Computed values

Calculations on rhombohedral Sr2ScNbO6 (space group R-3) with LC-ωPBE yield a calculated direct band gap of 10.24 eV.
Calculations on trigonal K2SrO2 (space group P-3m1) with HSE06 yield a calculated direct band gap of 1.435 eV.
With r2SCAN, we obtain for Sr2MgBi2 (space group Cmc21) a calculated direct band gap of 1.021 eV.
Calculations on monoclinic Ba3SrZn2P2Sb2 (space group Pm) (at the lattice parameters of Ba3SrZn2As2Sb2) with HSE06 yield a calculated direct band gap of 1.163 eV.
Calculations on Ruddlesden–Popper Sr3Ti2O7 (-0.8% (001) biaxial strain) with r2SCAN yield a calculated direct band gap of 2.655 eV.
Calculations on antifluorite Mg2C (+1.5% (110) biaxial strain) with HSE06 yield a calculated direct band gap of 2.078 eV.
Calculations on tetragonal Sn4GeTe5 (space group I4) with HISS yield a calculated direct band gap of 0.865 eV and a hole conductivity effective mass (directional harmonic mean) of 0.112 m_0.
With HSE06, we obtain for orthorhombic GaAlN2 (space group Pmn21) (biaxially strained by -4.5% in the (001) plane, cell otherwise fixed) a calculated direct band gap of 4.758 eV.